Computed values

| crystal | symmetry | case | theory | cell volume per atom [A^3/atom] |
|---|---|---|---|---|
| HfS3 | P21/m | +4.5% uniaxial strain along [010] | LDA | 20 |